Computed values

Formula, Case, Functional, Remark, Result
an isolated pair of neutral Cu and Hg atoms, "lowest electronic state found, head-on collision, by centre-of-mass energy", scalar-relativistic r²SCAN, not checked against measurements, distance of closest approach r0 at E = 1000 eV 0.666 Å; distance of closest approach r0 at E = 3000 eV 0.4905 Å
isolated Sc⁰–I⁰ atom pair, "head-on impact, CM-frame energies, lowest electronic state obtained", scalar-relativistic r²SCAN, not checked against measurements, distance of closest approach r0 at E = 1000 eV 0.610 Å; distance of closest approach r0 at E = 3000 eV 0.4223 Å
isolated Sc⁰–In⁰ atom pair, "head-on impact, CM-frame energies, lowest electronic state obtained", scalar-relativistic MP2, "not checked against measurements; less sure, as one determinant describes the pair poorly", distance of closest approach r0 at E = 3 eV 2.017 Å
an isolated pair of neutral S and Y atoms, "lowest electronic state found, head-on collision, by centre-of-mass energy", scalar-relativistic r²SCAN, not checked against measurements, distance of closest approach r0 at E = 1000 eV 0.531 Å; distance of closest approach r0 at E = 3000 eV 0.357 Å